Simulation summary

Calculations on hexagonal Re₃W₄CN₂ [P-6m2, hexagonal] (gap: HSE06, wavelength: 365, period: 100, width: 27, height: 150) with r2SCAN, with independent particles yield a film's refractive index n at 365 nm of 4.00 and a film's extinction coefficient k at 365 nm of 2.53. Calculations on hexagonal TaKTe₂ [P6₃/mmc, hexagonal] (temperature: 300, mass of: K, mass: 23.0) with Boltzmann equation in PET-MAD, on a structure that the potential relaxed and DFT didn't, with K's mass set to 23 yield a mean lattice thermal conductivity at 300 K by the Boltzmann equation in a learned potential, with one element's mass changed of 3.58 W/(m K), a lattice thermal conductivity in its best direction at 300 K by the Boltzmann equation in a learned potential, with one element's mass changed of 4.28 W/(m K), a lattice thermal conductivity in its worst direction at 300 K by the Boltzmann equation in a learned potential, with one element's mass changed of 2.17 W/(m K), a ratio of the best direction's lattice thermal conductivity to the worst's at 300 K by the Boltzmann equation in a learned potential, with one element's mass changed of 1.97, a mean lattice thermal conductivity with one isotope of each element at 300 K by the Boltzmann equation in a learned potential, with one element's mass changed of 3.61 W/(m K) and a mean width of the phonons, as a share of their frequency, at 300 K by the Boltzmann equation in a learned potential, with one element's mass changed of 1.52 %. Calculations on monoclinic Pb₂GaIn₈ [C2/m, monoclinic] with r2SCAN yield a volume of 27 Å³ per atom. Calculations on monoclinic WCuBa₂O₆ [C2/m, monoclinic] (temperature: 300) with HSE06 yield a share of the heat-carrying phonons' scattering that is by four-phonon collisions at 300 K by the Boltzmann equation in HSE06 of 12.2 % and a free path beyond which half of the heat is carried at 300 K by the Boltzmann equation in HSE06 of 8.2 nm. Calculations on orthorhombic AlScCTe [Pna2₁, orthorhombic] with r2SCAN yield a volume of 20 Å³ per atom. Calculations on P2S3 [P2/c] with r2SCAN+rVV10 yield a volume of 23 Å³ per atom. Calculations on Hf2NbC3 [P-3m1] with r2SCAN yield a bulk modulus of 269 GPa. Calculations on hexagonal In₂HgSe₂ [P-6m2, hexagonal] with r2SCAN+rVV10 yield a computed band gap of 1.0 eV. With anisotropic Eliashberg theory in r2SCAN, we obtain for tetragonal Mo₆Nb₅Hf [P4/mmm, tetragonal] a superconducting temperature by anisotropic Eliashberg theory in r2SCAN of 5.0 K. With HSE06+D3, we obtain for trigonal InGe₂Se [P-3m1, trigonal] a net moment of 0.0 μB per atom. Calculations on hexagonal Co₆MgGe₆ [P-62m, hexagonal] with r2SCAN yield a shear modulus of 100 GPa and a Young's modulus of 252 GPa. Calculations on Mn4Ti3Ge2O18 [C2/m] with r2SCAN+U yield a net moment of 0.0 μB per atom. Calculations on zircon-type VLuO₄ (temperature: 300) with HSE06 yield a lattice thermal conductivity along c at 300 K by the Boltzmann equation in HSE06 of 7.22 W/(m K). When VLuO4 (I41/amd) is measured, the thermal conductivity is 8 W/(m K) (single crystal, along c, undoped, approximate literature average). Calculations on monoclinic Sn₂HfS₄ [C2/m, monoclinic] with TASK yield a computed excess of the least direct gap over the band gap in TASK of 0.02 eV. Calculations on tetragonal SiC₂ [P4₃2₁2, tetragonal] with r2SCANh yield a static permittivity of 15. With r2SCAN, we obtain for orthorhombic Al₂ZnSiN₄ [Pmn2₁, orthorhombic] a computed band gap of 4.3 eV.